{"compound": "reaction RhCp(CO)2* → Rh(CO)2* + (Cp)* on Rh(111)", "method": "rev-vdW-DF2", "remark": "it probably has a faster way to split; DFT didn't follow the whole path", "d(Rh–C) at the transition state for the bond being cleaved [Å]": 2.20, "imaginary frequency of the transition state (magnitude, rigid slab) [cm⁻¹]": 64, "net adsorbate charge at the transition state from Bader analysis [e]": -0.17, "ZPE difference between transition state and initial state [eV]": -0.07}